low-density amorphous InGaZnO4 (4.75 g/cm³), Zn atom (bonded to 4 O; 3.53 Å from the defect) at an O vacancy (charge +2; the missing O was bonded to 3 In and 1 Ga; nearest metals In at 2.0 Å, Ga at 2.2 Å, In at 2.4 Å, In at 2.8 Å and Zn at 3.5 Å); r²SCAN (remark: not checked against measurements; a learned potential made the glass; without the cell's charged background, about 0.2 eV higher per unit of positive charge; with the core hole its sign may differ); initial-state Zn 1s core-level shift (CLS) from the mean Zn binding energy in the defect-free film 0.11 eV; initial-state chemical shift of the Zn 1s XPS binding energy from the same atom's defect-free value -0.07 eV
silylated SiO2 (α-cristobalite, (101) face) with 2.4 –OSi(CH₃)₃ and 2.4 residual OH per nm², surface C atom (bonded to 3 H, and to C of the adsorbate; 2.0 Å below the adsorbate-free surface's top heavy atom) beside reacted hexafluorobutadiene (turned into C5H3F6 (with CH3 from the slab, on Si)), areal coverage of 0.61 per square nanometer; PBEsol ΔSCF on r²SCAN+rVV10 geometries (remark: its lab check passed, but had no case like this; one of several forms of this termination; other products may be lower); carbon 1s ionisation energy referred to the adsorbate-free surface's vacuum level after calibration against a single measured line 289.58 eV
amorphous HfO2 surface bearing 6.7 OH groups per nm², reaction Hf(NMe2)4 → HfC8H24N4(H)* (in which the surface's O-H bond parts, with what it took from the surface in brackets; Hf(NMe2)4 = tetrakis(dimethylamido)hafnium) at a full inhibitor layer of trichloro(propyl)silane (bound by Si(nPr)Cl3 + H* → SiC3H7Cl2* + HCl; 2.5 per nm²), supercell area of 1.19 nm²; r²SCAN+rVV10 (remark: not checked against measurements; one patch of a glass that a learned potential made); ΔE‡ relative to the separated reactants -0.34 eV; activation barrier relative to the adsorbed state 0.56 eV; TS energy on the inhibited surface relative to that on the uninhibited surface, each at its best site 2.11 eV; ΔE_r for forming the adsorbed products from the non-interacting reactants -0.59 eV